DFT results

Task: estimate the r2SCAN result for the Mg5CaSe6 (11-1) surface (C2/m) (top layer Se, then 2 Mg, from the bulk band edges).
Answer: valence band maximum below the vacuum level 6.0 eV

Q: What does r2SCAN with HSE06 band edges give for a substitutional Zr impurity at the Lu site in scheelite-type lutetium orthovanadate (I4_1/a) (remark: further charges may be stable)?
A: The zero-phonon line for hole capture in charge state 0 is 3.34 eV, the Franck-Condon shift d_FC for capture of a hole by a center of charge 0 is 0.77 eV, the mean phonon energy ħω for hole capture at q = 0 is 82 meV, the HR factor S, lower limit (h⁺ capture, charge state 0) is 9.4, the crossing-point barrier for nonradiative multiphonon hole capture by the center in charge state 0 is 2.15 eV and the E_em (radiative h⁺ capture, initial charge 0) is 2.57 eV.

Task: estimate the r2SCAN+rVV10 result for the Nb4PdCo2Se12 (40-1) surface (C2/m) (top layer half a plane of Se, then Se (out of PdSe2), Se, Co, Nb, Nb, Se, 2 Se, Se, PdSe (out of PdSe2), Se, half a plane of Se and Se).
Answer: outward relaxation of surface Se atoms relative to the slab center -0.32 angstrom

Q: What does r2SCAN with HSE06 band edges give for Zn on the Ta site in orthorhombic zinc tantalate (site 4c at 0 0.78 0.25) (remark: further charges may be stable)?
A: The unpaired-spin count for q = -2 is 1 and the unpaired-spin count for q = -3 is 0.00.

Q: What does r2SCAN with HSE06 band edges give for InGa7As8 (F-43m)?
A: The p-type pinning level above the valence band edge is -0.75 eV and the n-type Fermi-level limit below the conduction band edge is -0.53 eV.

Q: What does r2SCAN give for the strontium hafnate (010) surface (Cmcm) (top layer O, then Hf2O2 and, on the other side, top layer Sr2O2, then O)?
A: The avg. surface energy γ_s is 1.33 J/m^2, the filled surface-state level above E_v is 0.84 eV and the directionally averaged mean tensile surface stress f is 1.6 N/m.

Q: What does r2SCAN+rVV10 give for a randomly substituted solid solution of Al0.111In0.889As (F-43m)?
A: The mean nearest-neighbour In–As distance is 2.63 angstrom and the mean nearest-neighbour Al–As distance is 2.48 angstrom.

Q: What does r2SCAN give for the (001) surface of Y4RhPt3 (Pmm2) (ending in Y over Rh)?
A: The work function φ is 3.1 eV.

Task: estimate the r2SCAN result for the Ca5As4P4 (131) surface (C2/m) (top layer P, then As).
Answer: bulk CBM minus lowest unoccupied surface-state energy 0.27 eV and azimuthally averaged tensile surface stress 0.6 N/m

Q: What does PBE0 give for a Zr–Ta defect pair (Zr_Hf–Ta_Hf) in monoclinic hafnia?
A: The pairing energy (Ta_Hf^{+} + Zr_Hf^{0} -> (Ta_Hf-Zr_Hf)^{+}, energy released on pairing) is 0.01 eV, the pairing energy (Ta_Hf^{0} + Zr_Hf^{0} -> (Ta_Hf-Zr_Hf)^{0}, energy released on pairing) is 0.01 eV and the pairing energy (Ta_Hf^{-} + Zr_Hf^{0} -> (Ta_Hf-Zr_Hf)^{-}, energy released on pairing) is 0.03 eV.

Q: What does r2SCAN give for the (001) surface of PbTi2O6 (C2/m) (ending in O over Ti, from the bulk band edges)?
A: The CBM depth below vacuum is 6.1 eV.

Task: estimate the r2SCAN result for the (10-1) surface of Sr2YSbO6 (P21/c) (ending in O over O and O).
Answer: filled surface-state level above E_v 0.60 eV, bulk CBM minus lowest unoccupied surface-state energy 1.31 eV and azimuthally averaged tensile surface stress 1.3 N/m

Task: estimate the r2SCAN result for a small hole polaron in HfK2H6 (P-62m).
Answer: trapping energy E_trap 0.85 eV, energy level above the valence band maximum 2.96 eV, lattice deformation energy 2.11 eV and barrier height for site-to-site hopping 0.51 eV

Task: estimate the r2SCAN+rVV10 result for the AlInBa2Se5 (010) surface (Cmc2_1) (top layer Se, then Se and Al).
Answer: filled surface-state level above E_v 0.76 eV and azimuthally averaged tensile surface stress 0.0 N/m

Q: What does r2SCAN+rVV10 give for the C16H26Cu2N4O12 (10-1) surface (P-1) (top layer H (out of CH3O2), then H (out of H2O), CH (out of CH2O), H, C, H, 2 H, H, O, HO (out of CH2O), C, HO (out of H2O), C3N, CH2O2 (out of CH3O2) and O, from the bulk band edges)?
A: The valence band maximum below the vacuum level is 4.9 eV.

Q: What does r2SCAN give for an isolated Sb solute atom in orthorhombic dinickel germanide (remark: it replaces Ge)?
A: The enthalpy of solution at saturation is 0.88 eV and the volume change of the host lattice is 7.1 Å³ per solute atom.